Calculated properties

## alpha-Al2O3 (R-3c), Ca on Al's site next to interstitial H, charge +1, spin 1/2, about C1 symmetry, nucleus: O with 4 Al at 1.86 to 1.99 Å, 2.58 Å from the atom with the most spin
HSE06 hybrid DFT results
net p-electron spin within the atom's projector augmented-wave sphere: 0.024 electrons

## monoclinic HfO2, substitutional S impurity at the O site complexed with a substitutional Si impurity at the Hf site, charge -1, spin 1/2, on the O site with 4 Hf at a mean 2.20 Å, about C1 symmetry, nucleus: O with 3 Hf at 2.04 to 2.18 Å, 4.84 Å from the atom with the most spin
HSE06 hybrid DFT results
remark: this charge is never the stable one
net p-electron spin within the atom's projector augmented-wave sphere: 0.011 electrons

## wurtzite GaN, substitutional In impurity at the Ga site complexed with a substitutional Mg impurity at the Ga site, charge 0, spin 1/2, about C1 symmetry, nucleus: N with 3 Ga at 1.91 Å and 1 Mg at 2.05 Å, with the most spin
HSE06 hybrid DFT results
remark: may not be the lowest state of this charge; the cell is far too small for this state; sensitive to the k-mesh
net p-electron spin within the atom's projector augmented-wave sphere: 0.056 electrons

## wurtzite AlN (P63mc), Ca on Al's site next to a vacancy of N, charge -1, spin 1/2, about C1 symmetry, nucleus: N with 4 Al at 1.88 Å, 1.88 Å from the atom with the most spin
HSE06 hybrid DFT results
net p-electron spin within the atom's projector augmented-wave sphere: 0.020 electrons